HSE06+D3 run on rhombohedral GaSCl [R3m], constrained to the AlSCl lattice finished: calculated band gap = 4.0 eV
vdW-DF-cx run on rhombohedral La₃Au₃AsP₂H₃ [R3] finished: calculated band gap = 0.3 eV
WC run on Fe6PtPdNi2 [P4mm], -4.5% biaxial strain in the (001) plane finished: calculated band gap = 0.0 eV
HSE12 run on Y2ZnAl [P4/mmm] finished: calculated band gap = 0.0 eV